Computed values

We ran r2SCAN+rVV10 on RbK2TlI4 (No. 10) and found that its per-axis rms displacement of Rb atoms from equilibrium at 0 K is 0.058 Å, its per-axis rms displacement of K atoms from equilibrium at 0 K is 0.070 Å, its per-axis rms displacement of Tl atoms from equilibrium at 0 K is 0.050 Å and its per-axis rms displacement of I atoms from equilibrium at 0 K is 0.054 Å. We ran r2SCAN meta-GGA on MgP6N12H4 (Cmce) and found that its per-axis rms displacement of Mg atoms from equilibrium at 0 K is 0.055 Å, its per-axis rms displacement of P atoms from equilibrium at 0 K is 0.038 Å, its per-axis rms displacement of N atoms from equilibrium at 0 K is 0.052 Å and its per-axis rms displacement of H atoms from equilibrium at 0 K is 0.136 Å. When β-lanthanum scandium borate is calculated with r2SCAN meta-GGA, the per-axis rms displacement of La atoms from equilibrium at 0 K is 0.037 Å, the per-axis rms displacement of Sc atoms from equilibrium at 0 K is 0.041 Å, the per-axis rms displacement of B atoms from equilibrium at 0 K is 0.052 Å and the per-axis rms displacement of O atoms from equilibrium at 0 K is 0.060 Å. We ran r2SCAN meta-GGA on zinc-blende beryllia and found that its per-axis rms displacement of Be atoms from equilibrium at 0 K is 0.055 Å and its per-axis rms displacement of O atoms from equilibrium at 0 K is 0.046 Å. We ran r2SCAN+rVV10 on ZrSe2 (zirconium diselenide) (No. 166) and found that its per-axis rms displacement of Zr atoms from equilibrium at 0 K is 0.043 Å and its per-axis rms displacement of Se atoms from equilibrium at 0 K is 0.043 Å. When BaMnB2O5 (No. 14) is calculated with r2SCAN+U, the per-axis rms displacement of Ba atoms from equilibrium at 0 K is 0.037 Å, the per-axis rms displacement of Mn atoms from equilibrium at 0 K is 0.044 Å, the per-axis rms displacement of B atoms from equilibrium at 0 K is 0.054 Å and the per-axis rms displacement of O atoms from equilibrium at 0 K is 0.061 Å. We ran r2SCAN meta-GGA on SrGe2O5 (Cmce) and found that its per-axis rms displacement of Sr atoms from equilibrium at 0 K is 0.043 Å, its per-axis rms displacement of Ge atoms from equilibrium at 0 K is 0.034 Å and its per-axis rms displacement of O atoms from equilibrium at 0 K is 0.055 Å. We ran r2SCAN+U on Mn4Ta2O9 (No. 165) and found that its per-axis rms displacement of Mn atoms from equilibrium at 0 K is 0.044 Å, its per-axis rms displacement of Ta atoms from equilibrium at 0 K is 0.028 Å and its per-axis rms displacement of O atoms from equilibrium at 0 K is 0.056 Å. When LaAuSn (No. 216) is calculated with r2SCAN meta-GGA, the per-axis rms displacement of La atoms from equilibrium at 0 K is 0.035 Å, the per-axis rms displacement of Au atoms from equilibrium at 0 K is 0.038 Å and the per-axis rms displacement of Sn atoms from equilibrium at 0 K is 0.038 Å. When BaCrP2O7 (No. 2) is calculated with r2SCAN+U, the per-axis rms displacement of Ba atoms from equilibrium at 0 K is 0.039 Å, the per-axis rms displacement of Cr atoms from equilibrium at 0 K is 0.045 Å, the per-axis rms displacement of P atoms from equilibrium at 0 K is 0.042 Å and the per-axis rms displacement of O atoms from equilibrium at 0 K is 0.060 Å. We ran r2SCAN+rVV10 on BaCaMnTe3 (Pnma) and found that its per-axis rms displacement of Ba atoms from equilibrium at 0 K is 0.042 Å, its per-axis rms displacement of Ca atoms from equilibrium at 0 K is 0.063 Å, its per-axis rms displacement of Mn atoms from equilibrium at 0 K is 0.050 Å and its per-axis rms displacement of Te atoms from equilibrium at 0 K is 0.043 Å. When PSe (No. 14) is calculated with r2SCAN+rVV10, the per-axis rms displacement of P atoms from equilibrium at 0 K is 0.057 Å and the per-axis rms displacement of Se atoms from equilibrium at 0 K is 0.053 Å. We ran r2SCAN meta-GGA on LuYO2(O2) (No. 8) and found that its per-axis rms displacement of Lu atoms from equilibrium at 0 K is 0.029 Å, its per-axis rms displacement of Y atoms from equilibrium at 0 K is 0.033 Å and its per-axis rms displacement of O atoms from equilibrium at 0 K is 0.054 Å. We ran r2SCAN meta-GGA on SrY2S4 (No. 62) and found that its per-axis rms displacement of Sr atoms from equilibrium at 0 K is 0.045 Å, its per-axis rms displacement of Y atoms from equilibrium at 0 K is 0.040 Å and its per-axis rms displacement of S atoms from equilibrium at 0 K is 0.052 Å. When half-Heusler NbIrSn is calculated with r2SCAN meta-GGA, the per-axis rms displacement of Nb atoms from equilibrium at 0 K is 0.032 Å, the per-axis rms displacement of Ir atoms from equilibrium at 0 K is 0.027 Å and the per-axis rms displacement of Sn atoms from equilibrium at 0 K is 0.032 Å. When stannite-type copper manganese tin selenide is calculated with r2SCAN meta-GGA, the per-axis rms displacement of Cu atoms from equilibrium at 0 K is 0.055 Å, the per-axis rms displacement of Mn atoms from equilibrium at 0 K is 0.052 Å, the per-axis rms displacement of Sn atoms from equilibrium at 0 K is 0.039 Å and the per-axis rms displacement of Se atoms from equilibrium at 0 K is 0.044 Å.